First-principles data

crystal  space group  system  method  remark  result
CrSbS4  C2/m  at 600 K  r²SCAN+rVV10  -  lattice contribution to the thermal conductivity 8.7 W/mK; isotopically pure lattice thermal conductivity 8.8 W/mK; lattice thermal conductivity at a crystallite size of 100 nm 5.6 W/mK; phonon thermal diffusivity 4.6 mm²/s; volumetric heat capacity at constant volume 1.91 MJ/(m³ K); heat-capacity-weighted anharmonic linewidth (% of frequency) 1.7
monoclinic CaNb2O3(PO4)2  C2/c  T/K = 300  DFT (r2SCAN)  -  a-axis lattice thermal conductivity 3.6 W/mK; lattice thermal conductivity κl in the b direction 2.1 W/mK; phonon thermal conductivity parallel to c 3.1 W/mK
tetragonal ordered BeSn0.5Si0.5P2  I-4  T/K = 300  DFT (r2SCAN)  -  lattice contribution to the thermal conductivity 43 W/mK; isotopically pure lattice thermal conductivity 48 W/mK; lattice thermal conductivity at a crystallite size of 100 nm 12 W/mK; phonon thermal diffusivity 24 mm²/s; volumetric heat capacity at constant volume 1.79 MJ/(m³ K); heat-capacity-weighted anharmonic linewidth (% of frequency) 0.31
Cs3Sc2Cl9  R-3c  at 300 K  r²SCAN+rVV10  -  lattice contribution to the thermal conductivity 0.61 W/mK; isotopically pure lattice thermal conductivity 0.62 W/mK; lattice thermal conductivity at a crystallite size of 100 nm 0.54 W/mK; phonon thermal diffusivity 0.46 mm²/s; volumetric heat capacity at constant volume 1.34 MJ/(m³ K); heat-capacity-weighted anharmonic linewidth (% of frequency) 4.8
orthorhombic CdGaON  Pca21  T/K = 600  DFT (r2SCAN)  -  lattice contribution to the thermal conductivity 6.3 W/mK; isotopically pure lattice thermal conductivity 6.4 W/mK; lattice thermal conductivity at a crystallite size of 100 nm 4.0 W/mK; phonon thermal diffusivity 2.2 mm²/s; volumetric heat capacity at constant volume 2.87 MJ/(m³ K); heat-capacity-weighted anharmonic linewidth (% of frequency) 2.2
NaCl-type terbium monosulfide  -  T/K = 300  DFT (r2SCAN)  metallic, and in good metals electrons carry most of the heat; the lattice part leaves out scattering by electrons, so may be too high  lattice contribution to the thermal conductivity 58 W/mK; isotopically pure lattice thermal conductivity 58 W/mK; lattice thermal conductivity at a crystallite size of 100 nm 14 W/mK; phonon thermal diffusivity 32 mm²/s; volumetric heat capacity at constant volume 1.80 MJ/(m³ K); heat-capacity-weighted anharmonic linewidth (% of frequency) 0.48
RuSi4P4  P1  at 600 K  DFT (r2SCAN)  -  a-axis lattice thermal conductivity 19 W/mK; lattice thermal conductivity κl in the b direction 19 W/mK; phonon thermal conductivity parallel to c 18 W/mK
orthorhombic CsFe2S3  Cmcm  T/K = 300  r²SCAN+rVV10  -  lattice contribution to the thermal conductivity 2.2 W/mK; isotopically pure lattice thermal conductivity 2.2 W/mK; lattice thermal conductivity at a crystallite size of 100 nm 1.8 W/mK; phonon thermal diffusivity 1.4 mm²/s; volumetric heat capacity at constant volume 1.52 MJ/(m³ K); heat-capacity-weighted anharmonic linewidth (% of frequency) 1.9